Simulation summary

HSE06@PBE predicts that a LaSO(110) slab (No. 64) (film thickness 10.7 Å) has a calculated direct band gap of 3.000 eV.